Computed values

When the reaction Al(acac)* + 2 F* → Al vacancy + AlF2(acac)(g) at a top Al atom (originally bonded to 2 O and 2 F) on amorphous Al2O3 (7.2 F nm⁻²) (surface area of 1.11 nm² per cell) is calculated with ωB97M-V//r2SCAN+rVV10 (remark: not checked against measurements; one patch of a glass that a learned potential made; the surface is metastable, as it has a lower form), the energy to desorb the etch product is 2.79 eV.

When the reaction Cu(HCOO)2* → Cu vacancy + Cu(HCOO)2(g) at a top Cu atom (originally bonded to 4 Cl) on (001) surface of CuCl2 (surface area of 1.67 nm² per cell) is calculated with rev-vdW-DF2//r2SCAN+rVV10 (remark: not checked against measurements; a lower magnetic state may exist; a state may be metastable; its electronic state is in doubt), the energy to desorb the etch product is 1.98 eV.

When the reaction Co(TMEDA)* + 2 Cl* → Co vacancy + CoCl2(TMEDA)(g) (TMEDA = tetramethylethylenediamine) at a top Co atom (originally bonded to 5 Cl) on (10-14) surface of CoCl2 (surface area of 1.49 nm² per cell) is calculated with HSE06-D3(BJ)//r2SCAN+rVV10 (remark: not checked against measurements), the energy to desorb the etch product is 2.27 eV.

When the reaction Y(NH3)* + 3 F* → Y vacancy + YF3(NH3)(g) at a top Y atom (originally bonded to 8 F) on (010) surface of YF3 (surface area of 1.66 nm² per cell) is calculated with r2SCAN+rVV10 (remark: not checked against measurements), the energy to desorb the etch product is 6.35 eV.

When the reaction Ga(PMe3)* + 3 F* → Ga vacancy + GaF3(PMe3)(g) at a top Ga atom (originally bonded to 3 F and 2 O) on fluorinated β-Ga2O3(010), with 11.6 F per nm² (1.37 nm² cell) is calculated with HSE06-D3(BJ)//r2SCAN+rVV10 (remark: not checked against measurements; the surface is metastable, as it has a lower form), the energy to desorb the etch product is 5.10 eV.

We ran rev-vdW-DF2//r2SCAN+rVV10 on the reaction Hf(hfac)4* → Hf vacancy + Hf(hfac)4(g) at a top Hf atom (originally bonded to 4 O and 3 Cl) on m-HfO2(-111) chlorinated to 9.2 Cl per nm² (surface area of 1.31 nm² per cell) (remark: not checked against measurements; crowded by its periodic images; includes the strain of a crowded layer; may include a rearrangement of the surface) and found that its energy to desorb the etch product is 1.19 eV.

When the reaction Mg(CO)* + 2 F* → Mg vacancy + MgF2(CO)(g) at a top Mg atom (originally bonded to 5 F) on (110) surface of MgF2 (surface area of 1.58 nm² per cell) is calculated with RPBE//r2SCAN+rVV10 (remark: not checked against measurements), the energy to desorb the etch product is 4.24 eV.

When the reaction Hf(NMe2)4* → Hf vacancy + Hf(NMe2)4(g) at a top Hf atom (originally bonded to 6 F) on (100) surface of HfF4 (surface area of 1.52 nm² per cell) is calculated with HSE06-D3(BJ)//r2SCAN+rVV10 (remark: not checked against measurements), the energy to desorb the etch product is 3.39 eV.

We ran HSE06-D3(BJ)//r2SCAN+rVV10 on the reaction CaCl* + F* → Ca vacancy + CaFCl(g) at a top Ca atom (originally bonded to 7 F) on (111) surface of CaF2 (surface area of 1.52 nm² per cell) (remark: not checked against measurements) and found that its energy to desorb the etch product is 6.46 eV.

When the reaction Al(en)* + 3 F* → Al vacancy + AlF3(en)(g) (en = ethylenediamine) at a top Al atom (originally bonded to 5 F) on α-AlF3(01-12) at its fivefold site (1.92 nm² cell) is calculated with rev-vdW-DF2//r2SCAN+rVV10 (remark: not checked against measurements), the energy to desorb the etch product is 5.83 eV.

When the reaction Zr(NMe2)* + 3 F* → Zr vacancy + ZrF3(NMe2)(g) at a top Zr atom (originally bonded to 6 F) on β-ZrF4(-111) (1.80 nm² cell) is calculated with HSE06-D3(BJ)//r2SCAN+rVV10 (remark: not checked against measurements), the energy to desorb the etch product is 2.75 eV.

We ran RPBE//r2SCAN+rVV10 on the reaction Ni(HCOO)* + Cl* → Ni vacancy + NiCl(HCOO)(g) at a top Ni atom (originally bonded to 5 Cl) on (10-14) surface of NiCl2 (surface area of 1.44 nm² per cell) (remark: not checked against measurements) and found that its energy to desorb the etch product is 1.24 eV.